When MnPtSi2 (space group P21) is calculated with r2SCAN (remark: doubtful: it includes the strain energy of another functional's geometry), the E_f is -0.3 eV atom⁻¹.
We ran LDA on Sr₃In₃Ge₂TaO₁₄ (space group P321) (remark: doubtful: it includes the strain energy of another functional's geometry) and found that its E_f is -2.6 eV atom⁻¹.
We ran rVV10 on C6H11NS5 (space group P1) and found that its E_f is -0.1 eV atom⁻¹.
When MgZn3S4 (space group P3m1) is calculated with PET-OMat-S (machine-learned potential), the E_f is -1.0 eV atom⁻¹.
We ran r2SCAN+rVV10 on Cr₄Mo₂V₃ (space group P-3m1) (remark: doubtful: it includes the strain energy of another functional's geometry) and found that its E_f is 0.0 eV atom⁻¹.
We ran r2SCAN on Fe₆CoW (space group Fmmm) (remark: doubtful: it includes the strain energy of another functional's geometry) and found that its E_f is 0.4 eV atom⁻¹.
When Zn₃Hg₂MgTe₆ (space group Cm) is calculated with PET-OMAD-S (machine-learned potential), the E_f is -0.4 eV atom⁻¹.
When ordered Rb₀.₅Na₂.₅As (space group P3m1) is calculated with MACE-MPA-0 (machine-learned potential), the E_f is -0.4 eV atom⁻¹.
When Ag2HgGeSeTe3 (space group Ama2) is calculated with PBEsol, the E_f is -0.1 eV atom⁻¹.
When C₂H₆Cu (space group P2₁/c) is calculated with r2SCAN+D3(BJ), the E_f is 0.1 eV atom⁻¹.
We ran PET-OMAD-S (machine-learned potential) on In₂Cu₃ (space group Cmce) and found that its E_f is 0.0 eV atom⁻¹.
We ran PBEsol on WTeO₆ (space group Cmmm) and found that its E_f is -1.5 eV atom⁻¹.
We ran mBEEF on SbBSe (space group R-3m) (remark: doubtful: it includes the strain energy of another functional's geometry) and found that its E_f is 0.5 eV atom⁻¹.
When V₂ZrC₂ (space group Immm) is calculated with MACE-MPA-0 (machine-learned potential), the E_f is -0.6 eV atom⁻¹.
When SnNb₂S₆ (space group C2/m) is calculated with HSE06 (remark: doubtful: it includes the strain energy of another functional's geometry), the E_f is -0.8 eV atom⁻¹.
We ran PET-MAD-S 1.6 (machine-learned potential) on ordered CdPbSe₁.₅Te₀.₅ (space group P3m1) and found that its E_f is -0.5 eV atom⁻¹.
When Al7As5Sb2 (space group R3m) is calculated with PET-OMAD-S+D3(BJ) (machine-learned potential), the E_f is -0.2 eV atom⁻¹.
When PtZr₃S₈ (space group P-3m1) is calculated with rev-vdW-DF2, the E_f is -1.4 eV atom⁻¹.
We ran HSE06 on VZrHf₂N₄ (space group Pmmm) and found that its E_f is -1.7 eV atom⁻¹.
We ran BEEF-vdW on Ba₂GeO₄ (space group I4/mmm) and found that its E_f is -2.4 eV atom⁻¹.
When In3BP4 (space group Amm2) is calculated with LDA, the E_f is 0.0 eV atom⁻¹.
We ran LDA on AuRbC₂ (space group P4/mmm) and found that its E_f is 0.3 eV atom⁻¹.
When Al₅Co₂Ru₃ (space group R-3m) is calculated with MACE-MPA-0 (machine-learned potential), the E_f is -0.7 eV atom⁻¹.
We ran r2SCAN on IrCu6 (space group C2/m) (remark: doubtful: it includes the strain energy of another functional's geometry) and found that its E_f is 0.1 eV atom⁻¹.
We ran SevenNet-l3i5 (machine-learned potential) on Al₅CuNi₂Co₂ (space group P2/m) and found that its E_f is -0.6 eV atom⁻¹.
We ran HSE06 on NbHf₄C₅ (space group I4/m) and found that its E_f is -1.0 eV atom⁻¹.
We ran PET-OMat-S (machine-learned potential) on Au₇W (space group Fm-3m) and found that its E_f is 0.3 eV atom⁻¹.
We ran PBEsol on Al₂GaIn₃Sb₆ (space group Cm) (Cm chemical order, 50% hetero-pairs) and found that its E_f is -0.1 eV atom⁻¹.
We ran HSE06 on TaNbZr2Se6Te2 (space group P3m1) (remark: doubtful: it includes the strain energy of another functional's geometry) and found that its E_f is -1.1 eV atom⁻¹.
When InZnLiSe₃ (space group Cm) is calculated with WC (remark: doubtful: it includes the strain energy of another functional's geometry), the E_f is -0.8 eV atom⁻¹.
When Cu₂KPSe₄ (space group I222) is calculated with SevenNet-l3i5 (machine-learned potential), the E_f is -0.4 eV atom⁻¹.
We ran BEEF-vdW on Ga7AlTeSe7 (space group P3m1) (remark: doubtful: it includes the strain energy of another functional's geometry) and found that its E_f is -0.6 eV atom⁻¹.